r²SCAN+rVV10 gives C₁₂H₁₀Li₂O₆ (space group C2/c, #15) a mean Bader effective charge QB of Li of 0.91 e, a mean Bader effective charge QB of H of 0.30 e, a mean Bader effective charge QB of C of 0.26 e and a mean Bader effective charge QB of O of -1.32 e.
DFT-r2SCAN gives AuPd₂W (space group P4/mmm, #123) a mean Bader effective charge QB of W of 0.80 e, a mean Bader effective charge QB of Pd of -0.31 e and a mean Bader effective charge QB of Au of -0.17 e.